Computed values

With LAK on r2SCAN geometries, we obtain for an O atom (bonded to 1 In and 3 Ga; 2.90 Å from the defect) at an O vacancy holding one H (charge +1; as H on metal; the missing O was bonded to 2 In and 2 Ga; nearest metals Ga at 1.8 Å, In at 2.2 Å, Ga at 2.3 Å, In at 2.4 Å and Ga at 3.4 Å) in amorphous In-Ga-O with In:Ga = 2:1 (remark: such values missed their lab check; a learned potential made the glass; the structure isn't a minimum in HSE06) an oxygen-17 quadrupolar coupling C_Q of 4.86 MHz.

Calculations on an O atom (bonded to 3 Ga at 1.85 to 1.98 Å) in amorphous In-Ga-O with In:Ga = 1:5 (pristine structure from quench run 8) with r²SCAN (remark: such values missed their lab check; a learned potential made the glass) yield an oxygen-17 quadrupolar coupling C_Q of 5.24 MHz and an electric-field-gradient (EFG) asymmetry η of 0.67.

With LAK on r2SCAN geometries, we obtain for an O atom (bonded to 3 Ga; 3.59 Å from the defect) at interstitial H (charge -1; as a hydroxyl; nearest metals Ga at 2.4 Å, Ga at 2.5 Å, Zn at 2.8 Å, Ga at 2.9 Å and Ga at 3.0 Å) in amorphous Ga-Zn-O with Ga:Zn = 5:1 (remark: such values missed their lab check; a learned potential made the glass; metals trap two of the electrons; includes a lasting rearrangement of the glass) an oxygen-17 quadrupolar coupling C_Q of 5.31 MHz.

Calculations on an O atom (bonded to 1 Ga and 3 Zn; 3.02 Å from the defect) at interstitial H (charge -1; as a hydroxyl; nearest metals Zn at 2.3 Å, Zn at 2.4 Å, Ga at 2.5 Å, Ga at 2.6 Å and Zn at 2.7 Å) in In-Ga-Zn oxide (amorphous, 2:3:1 metal atomic ratio) with LAK on r2SCAN geometries (remark: such values missed their lab check; a learned potential made the glass; metals trap two of the electrons, and in HSE06 such forms are almost never as stable as charge +1) yield an oxygen-17 quadrupolar coupling C_Q of -2.03 MHz.

With HSE06 on r2SCAN geometries, we obtain for an O atom (bonded to 3 In and 1 Ga; 2.96 Å from the defect) at an O vacancy holding two H (charge 0; as two H on metals; the missing O was bonded to 2 Ga; nearest metals Ga at 1.7 Å, Ga at 1.9 Å, Ga at 2.6 Å, In at 3.4 Å and In at 3.5 Å) in amorphous In-Ga oxide (In:Ga = 1:2) (remark: such values missed their lab check; a learned potential made the glass; includes a lasting rearrangement of the glass) an oxygen-17 quadrupolar coupling C_Q of 1.64 MHz.

With HSE06 on r2SCAN geometries, we obtain for an O atom (bonded to 2 Ga and 1 Zn; 3.22 Å from the defect) at an O vacancy (charge 0; the missing O was bonded to 1 In, 1 Ga and 1 Zn; nearest metals Zn at 1.5 Å, Ga at 1.7 Å, In at 2.5 Å, In at 3.1 Å and Ga at 3.4 Å) in In-Ga-Zn oxide (amorphous, 3:2:1 metal atomic ratio) (remark: such values missed their lab check; a learned potential made the glass) an oxygen-17 quadrupolar coupling C_Q of 4.38 MHz.